Calculations on nitrogen on the selenium site (NSe) (site 2 of 2) in monoclinic Mo$_4$SSe$_2$Te$_5$ in Cm (1/4 substitution) with HSE06 yield a calculated gap between filled and empty levels of 0.000 eV.
Calculations on Pd substituting for Cu in chalcopyrite CuBSe2 in I-42d (10% Pd) with DD-RSH-CAM yield a calculated gap between filled and empty levels of 1.484 eV, a net spin moment of the cell of 1 μB and a largest spin moment on one atom of 0.580 μB.
With HSE06, we obtain for monoclinic In$_4$Ga$_3$As$_4$Sb$_3$ in Cm a calculated gap between filled and empty levels of 0.063 eV.
With HSE06, we obtain for nickel on the boron site (NiB) in wurtzite BP in P6$_3$mc (1/36 substitution) a calculated gap between filled and empty levels of 0.000 eV.
With r²SCAN, we obtain for Po substituting for Te (site 2 of 2) in Sn6S2SeTe3 in C2/m (1 in 9) a calculated gap between filled and empty levels of 0.000 eV.
Calculations on monoclinic In$_8$P$_2$SnAs$_5$ in P2 (middle dopant pair) with HSE06 yield a calculated gap between filled and empty levels of 0.000 eV.
Calculations on cobalt on the silicon site (CoSi) in scheelite-type ZrSiO$_4$ (1/4 substitution) with GW (G0W0 from r2SCAN) yield a calculated gap between filled and empty levels of 2.042 eV.
Calculations on a neutral palladium vacancy defect (VPd) in orthorhombic RbKPdBr$_4$ in Pmmm (28-atom supercell) with HSE06 yield a calculated gap between filled and empty levels of 1.775 eV, a net spin moment of the cell of 2 μB and a largest spin moment on one atom of 0.436 μB.
Calculations on neutral carbon on the nitrogen site (CN) in orthorhombic NiCN$_2$ in Cmcm (32-atom supercell) with GGA-PBEsol (remark: doubtful: the moment doesn't fit the electron count, so bands are partly filled on this k-mesh) yield a calculated gap between filled and empty levels of 0.000 eV.
Calculations on lutetium on the strontium site (LuSr) (3-fold site) in triclinic Sr$_2$ZnAsBi in P$\bar{1}$ (1/12 substitution) with vdW-DF-cx yield a calculated gap between filled and empty levels of 0.000 eV.
With HSE06, we obtain for NaBiF6 (sodium hexafluorobismuthate) in R-3 a calculated gap between filled and empty levels of 5.370 eV.
With HSE06, we obtain for Na2NiPbO4 in P2/m a calculated gap between filled and empty levels of 2.068 eV and a largest spin moment on one atom of 1.744 μB.
Calculations on Sr substituting for La (6-fold site) in La3NbO7 in C2221 (16.7% Sr) with revPBE0 yield a calculated gap between filled and empty levels of 0.000 eV, a net spin moment of the cell of 1 μB and a largest spin moment on one atom of 0.301 μB.
Calculations on a neutral Se vacancy in W2MoSe2Te4 in P-6m2 (36-atom cell) with HSE06 (remark: doubtful: the moment doesn't fit the electron count, so bands are partly filled on this k-mesh) yield a calculated gap between filled and empty levels of 0.000 eV, a net spin moment of the cell of 1 μB and a largest spin moment on one atom of 0.457 μB.
With GGA-PBEsol, we obtain for Co substituting for Ti (site 1 of 2) in BaTiO3 in C2221 (1 in 6) a calculated gap between filled and empty levels of 0.000 eV.
Calculations on melilite-type Sr$_2$CuSi$_2$O$_7$ with r2SCANh yield a calculated gap between filled and empty levels of 2.742 eV and a largest spin moment on one atom of 0.761 μB.
Calculations on neutral indium on the arsenic site (InAs) (site 2 of 4) in trigonal InGa$_3$As$_4$ in P3m1 (32-atom supercell) with GAM yield a calculated gap between filled and empty levels of 0.000 eV.
Calculations on Cu substituting for Hg in CdHg2S3 in Cmc21 (1 in 12) with GGA-PBEsol yield a calculated gap between filled and empty levels of 0.000 eV.
With HSE06, we obtain for a neutral phosphorus vacancy defect (VP) in orthorhombic In$_3$AlN$_2$P$_2$ in Amm2 (32-atom supercell) a calculated gap between filled and empty levels of 0.000 eV.
Calculations on thallium on the cadmium site (TlCd) in stannite Cu$_2$CdSnS$_4$ (1/4 substitution) with HSE06 yield a calculated gap between filled and empty levels of 0.000 eV.
With r2SCAN+rVV10, we obtain for lutetium on the bismuth site (LuBi) (3-fold site) in laitakarite (Bi$_4$Se$_3$) in R$\bar{3}$m (1/16 substitution) a calculated gap between filled and empty levels of 0.000 eV.
With DD-RSH-CAM, we obtain for nitrogen on the oxygen site (NO) (site 3 of 4) in monoclinic Cu$_4$In$_3$GaO$_8$ in P2/m (1/16 substitution) a calculated gap between filled and empty levels of 0.000 eV, a net spin moment of the cell of 1 μB and a largest spin moment on one atom of 0.669 μB.
With HSE06, we obtain for tantalum on the hafnium site (TaHf) in tetragonal BaHfN$_2$ in P4/nmm (1/8 substitution) a calculated gap between filled and empty levels of 0.000 eV.
With GGA-PBEsol, we obtain for trigonal HgZn$_3$STe$_3$ in P3m1 a calculated gap between filled and empty levels of 0.000 eV.
Calculations on neutral tin on the selenium site (SnSe) (next to 6 Pb) in monoclinic Pb$_2$Cd$_2$SnSe$_5$ in C2/m (30-atom supercell) with GGA-PBEsol (remark: doubtful: the moment doesn't fit the electron count, so bands are partly filled on this k-mesh) yield a calculated gap between filled and empty levels of 0.000 eV.
Calculations on a neutral missing Se atom in K5CoSeO2 in P4/mmm (36-atom supercell) with r2SCAN50 yield a calculated gap between filled and empty levels of 1.631 eV, a net spin moment of the cell of 8 μB and a largest spin moment on one atom of 2.084 μB.
Calculations on a neutral germanium vacancy defect (VGe) (site 4 of 6) in monoclinic Ge$_{11}$C in C2 (24-atom supercell) with r²SCAN yield a calculated gap between filled and empty levels of 0.000 eV.
Calculations on a neutral indium vacancy defect (VIn) (site 1 of 5) in trigonal In$_5$Ga$_3$Se$_4$S$_4$ in P3m1 (48-atom supercell) with HSE06+D3(BJ) (remark: doubtful: a missing or small moment may come from starting with too little spin, or none) yield a calculated gap between filled and empty levels of 0.000 eV.
With GGA-PBEsol, we obtain for Sb substituting for Te in Ag2CdSnTe4 in I-42m (1 in 16) a calculated gap between filled and empty levels of 0.000 eV.
Calculations on palladium on the tin site (PdSn) in tetragonal rutile SnO$_2$ (25% Pd doping) with GGA-PBEsol yield a calculated gap between filled and empty levels of 0.000 eV.
With DD-r2SCANH, we obtain for gold on the silicon site (AuSi) (site 2 of 2) in two-layer pseudowollastonite (CaSiO$_3$) (1/6 substitution) a calculated gap between filled and empty levels of 3.864 eV, a net spin moment of the cell of 1 μB and a largest spin moment on one atom of 0.588 μB.
With r2SCAN+D3(BJ)-ATM, we obtain for bismuth on the tellurium site (BiTe) in orthorhombic K$_3$NbSe$_2$Te$_2$ in Fmm2 (1/8 substitution) a calculated gap between filled and empty levels of 0.393 eV.